Simulation summary

## rhombohedral ordered Mg0.75Zn0.25O (No. 160), silver-on-magnesium substitution (AgMg) (site 2 of 6), dopant: Ag, 5.56%
PBEsol results
total spin moment per cell: 1 μ_B
highest spin moment of any atom: 0.351 μ_B

## CaZnO2 (P3121), (10-10) surface, 15.7 Å film
MACE-MPA-0 (machine-learned potential) results
surface energy γ: 0.93 J/m^2

## tetragonal germanium disulfide (No. 122), iridium-on-germanium substitution (IrGe), 1/10 substitution
mBEEF results
calculated widest DOS gap near the Fermi level EF: 0.546 eV
calculated HOMO-LUMO gap: 0.000 eV
measured: undoped GeS2 (amorphous): optical gap 3.07 eV (298 K, Tauc gap)

## B3 aluminum arsenide, neutral oxygen interstitial (O_{i}), Al-rich limit, 32-atom supercell
SCAN results
remark: doubtful: it includes the strain energy of another functional's geometry
defect formation enthalpy ΔHf: -1.71 eV

## monoclinic Nb2Ni7 (No. 12)
PBEsol results
bulk modulus K: 240 GPa

## ScPd4Au3 (I4/mmm)
HISS results
calculated band gap: 0.00 eV

## C15 TaV2, scandium-on-vanadium substitution (Sc_{V}), 1/16 substitution
r2SCAN results
unit-cell edge length a: 7.152 Å
mean distance between the dopant and its 6 nearest neighbours: 2.639 Å
relative variation of the volume per atom: 2.110 %

## monoclinic Ni2VPO7 (No. 8), neutral oxygen vacancy (Vac_{O}) (site 3 of 5), 33-atom supercell
r2SCAN results
mean radial displacement of the defect's first coordination shell (positive outward): -0.156 Å
largest displacement of a host atom: 0.196 Å

## CaNbB4, slab model of the (11-20) surface, around 8 angstroms thick, outermost calcium swapped out for barium
optB88-vdW results
D(E) averaged from about 0.2 eV below to about 0.2 eV above EF: 0.395 states/eV per atom

## monoclinic WMo3P6SbAs (No. 8)
PBEsol results
formation energy per atom: -0.44 eV atom⁻¹

## 1T-tantalum disulfide
SCAN+rVV10 results
D(E) averaged from about 0.4 eV below to about 0.4 eV above EF: 0.443 states/eV per atom

## monoclinic Ag2Sn3Se8 (No. 12), aluminum-on-tin substitution (AlSn) (site 2 of 2), 1/6 substitution
PBEsol results
substitutional energy: -0.74 eV

## Ti2TeSe6, polonium-on-tellurium substitution (PoTe) in a sheet, 1/5 substitution
PBEsol results
substitutional energy: -0.03 eV

## LaCo3CuC (P6/mmm)
HSE06 results
D(E) averaged from about 0.4 eV below to about 0.4 eV above EF: 0.347 states/eV per atom

## orthorhombic MgZn2S3 (No. 44), (010) surface, film 5.8 angstroms in thickness
OFR2 results
remark: doubtful: it includes the strain energy of another functional's geometry
surface energy γ: 0.57 J/m^2

## orthorhombic Sn4As3S (No. 65), lead-on-tin substitution (PbSn) (next to 5 As and 1 S), 1/16 substitution
r2SCAN results
D(E) averaged from about 0.4 eV below to about 0.4 eV above EF: 0.386 states/eV per atom

## Mn3Al10 (P63/mmc), Co substituting for Al (12-fold site), 1 in 20
HSE06 results
remark: doubtful
substitutional energy: -0.73 eV

## BaZn2AsSb (P4/nmm), (100) surface, 7.3 Å film
mBEEF results
E_vac − EF: 3.75 eV

## CaCo6As4 (P-6m2), Pd substituting for Co (11-fold site), 1 in 18
HSE06 results
D(E) averaged from about 0.4 eV below to about 0.4 eV above EF: 0.446 states/eV per atom

## monoclinic barium pyrovanadate (No. 12)
PBEsol results
min. optical phonon freq. at Γ (imag. as negative): 26.91 1/cm

## RbK2I3 (P-3m1, no. 164), neutral rubidium-on-potassium antisite, 24-atom cell, from the pure elements
r2SCAN results
defect formation enthalpy ΔHf: -0.02 eV

## tetragonal Ga3Al2N2P3 (No. 119), neutral lithium interstitial (Li_{i}), 50-atom simulation cell, with respect to the elemental phases
PET-MAD-S 1.6 (machine-learned potential) results
defect formation enthalpy ΔHf: -0.56 eV

## cubic RhPt3 (No. 221)
HSE06 results
D(E) averaged from about 0.4 eV below to about 0.4 eV above EF: 1.200 states/eV per atom

## tetragonal RbKSc2As2O (No. 107), (100) surface, film 10.8 angstroms in thickness
r2SCAN results
surface energy γ: 0.95 J/m^2